Computed values

Task: estimate the DFT (LDA) result for PdPtSe₂S₂ in P2₁/c (remark: doubtful: the k-points may have missed a band edge, or a crossing of bands).
Answer: electron effective mass 0.61 m_0

Q: What does DFT-PBEsol give for Ga₂Tl₂SeTe₃ in Fmm2 (+2% biaxial strain parallel to (100))?
A: The V/N is 29 Å³/atom.

Q: What does DFT-r2SCAN give for ZnCd₂MgS₄ in P3m1?
A: The electron effective mass is 0.20 m_0.

Q: What does WC give for SiGe in I4̄m2?
A: The near-Fermi-level density of states (DOS, window half-width ≈ 0.2 eV) is 0.371 states/eV per atom and the ⟨vF⟩ is 13.39 10⁵ m/s.

Task: estimate the GFN1-xTB (tight binding) result for Pb₅SeTe₄ in I4/mmm.
Answer: V/N 29 Å³/atom

Task: estimate the optB88-vdW result for Nb₂Zr₂Si₃Ge in Pm (remark: doubtful: the average over energy may be far from the value at the Fermi level itself, and can even change the other way).
Answer: near-Fermi-level density of states (DOS, window half-width ≈ 0.2 eV) 0.480 states/eV per atom

Task: estimate the DFT-r2SCAN result for Sn₂GeTe₃ in P3̄m1 (shear strain of +2.4% between the [11̄00] and [0001] directions).
Answer: theoretical bandgap energy 0.0 eV

As measured, Ir (Fm-3m) at ambient pressure has a density of 22.5 g/cm³ (given as specific gravity). As measured, Ir (fcc, Fm-3m) at ambient pressure has a = 3.839 Å (synthetic).
Q: What does DFT-r2SCAN give for iridium (Ir) (under 10 GPa pressure)?
A: The unit cell dimension a is 3.822 Å, the mass per unit volume is 22.87 g cm⁻³, the mean nearest-neighbour distance is 2.702 Å, the minimum distance from Ir to its nearest neighbors is 2.702 Å, the longest Ir bond length in the first coordination shell is 2.702 Å and the volumetric change is -2.456 %.

Q: What does DFT-PBEsol give for HfSi₇C₈ in Pm (remark: doubtful)?
A: The orientationally averaged effective hole mass (harmonic average) is 1.028 m_0.

Q: What does SevenNet-l3i5 (machine-learned potential) give for PtCoMn₂ in P4/mmm (remark: without LO-TO splitting)?
A: The top zone-centre optical mode is 267 1/cm.

Q: What does DFT-PBE give for CoPtOSe in R3m?
A: The unit cell dimension a is 3.142 Å, the cell length c is 20.00 Å, the mass per unit volume is 10.16 g cm⁻³, the mean nearest-neighbour distance is 2.074 Å, the minimum distance from Pt to its nearest neighbors is 1.994 Å and the longest Pt bond length in the first coordination shell is 1.994 Å.

Task: estimate the DFT-PBE result for alpha-aluminium orthophosphate.
Answer: electron effective mass 0.51 m_0